Formula, Symmetry, Case, Functional, Remark, Isotropic hyperfine parameter A_iso of ¹⁴N [MHz], Axial part b of the ¹⁴N hyperfine interaction (A∥ = a_iso + 2b) [MHz]
wurtzite AlN, P63mc, "Be on Al's site next to Zn on Al's site, charge +1, spin 3/2, about Cs symmetry, nucleus: N with 1 Be at 1.77 Å, 2 Al at 1.92 Å and 1 Zn at 2.17 Å, 3.11 Å from the atom with the most spin", r2SCAN on HSE06 geometries, "a lower, rearranged state exists; a state with opposed spins is lower; the ground state is unsure; in a test radical the isotropic part was over 25% off the all-electron value", 11.7, 8.90